Calculated properties

Ca3Al2Ge2 in Immm was studied in HSE06 + SOC, where its intrinsic c-axis conductivity per unit relaxation time (σc/τ) at T = 300 K equals 20 ×10¹⁸ per Ω m s, its intrinsic c-axis conductivity per unit relaxation time (σc/τ) at T = 600 K equals 19 ×10¹⁸ per Ω m s and its intrinsic c-axis conductivity per unit relaxation time (σc/τ) at T = 900 K equals 19 ×10¹⁸ per Ω m s. Within r2SCAN and r2SCAN+rVV10, CuAlGeTe4 in I-4 is found to have a static k value of 13.8. Electrons in BaAg2TiSe3S in P1 was studied in r2SCAN + SOC (remark: The undoped crystal's own electrons and holes change the coefficient by 10 μV/K or more up to 10¹⁸ per cm³ at 600 K and up to 10¹⁹ at 900 K, and the second set's often at heavier doping and lower temperature too. Those values, of which some even have their sign reversed, hang on the gap, and on giving electrons and holes the same relaxation time. r2SCAN usually makes a gap too narrow. HSE06 gives these bands a gap of 1.33 eV), where its absolute Seebeck coefficient S(T = 300 K) at doping level N = 1e+18 cm⁻³ equals -583 uV/K, its absolute Seebeck coefficient S(T = 300 K) at doping level N = 1e+19 cm⁻³ equals -386 uV/K, its absolute Seebeck coefficient S(T = 300 K) at doping level N = 1e+20 cm⁻³ equals -196 uV/K and its absolute Seebeck coefficient S(T = 300 K) at doping level N = 1e+21 cm⁻³ equals -73 uV/K. TbPdSn in Pnma was studied in DFT (r2SCAN), where its superconducting gap Δ neglecting 4f magnetic moments equals 0.076 meV, its London penetration length excluding 4f moments equals 64 nm, its ξ (no 4f moments) equals 970 nm, its phonon-enhanced Sommerfeld coefficient equals 4.6 mJ/(K² mol of formula units), its total density of states at EF (spin up + spin down) equals 0.44 per eV per atom and its unscreened plasma frequency equals 3.8 eV. Holes in the valence band of KInP2S7 in C2 was studied in HSE06 + SOC, where its absolute Seebeck coefficient S(T = 900 K) at doping level N = 1e+18 cm⁻³ equals 744 uV/K, its absolute Seebeck coefficient S(T = 900 K) at doping level N = 1e+19 cm⁻³ equals 545 uV/K, its absolute Seebeck coefficient S(T = 900 K) at doping level N = 1e+20 cm⁻³ equals 347 uV/K and its absolute Seebeck coefficient S(T = 900 K) at doping level N = 1e+21 cm⁻³ equals 152 uV/K. Within DFT (r2SCAN), MgZn7O8 in Cm is found to have a frequency ω of the strongest infrared-active mode of 382 cm^-1, an integrated IR intensity (strongest peak) of 2397 km/mol, a sum of IR intensities of 8034 km/mol and a max. polar LO freq. of 604 cm^-1. Within r2SCAN + SOC, holes in the valence band of LiCaGaN2 in P21/c is found to have an absolute Seebeck coefficient S(T = 900 K) at doping level N = 1e+18 cm⁻³ of 762 uV/K, an absolute Seebeck coefficient S(T = 900 K) at doping level N = 1e+19 cm⁻³ of 564 uV/K, an absolute Seebeck coefficient S(T = 900 K) at doping level N = 1e+20 cm⁻³ of 367 uV/K and an absolute Seebeck coefficient S(T = 900 K) at doping level N = 1e+21 cm⁻³ of 178 uV/K. Within DFT (r2SCAN), AlPO4 in I-4 is found to have a vibrational free energy at 50 K of 102 meV/atom, a vibrational free energy at 100 K of 101 meV/atom, a vibrational free energy at 200 K of 94 meV/atom, a vibrational free energy at 298 K of 81 meV/atom, a vibrational free energy at 600 K of 13 meV/atom and a vibrational free energy at 1000 K of -128 meV/atom.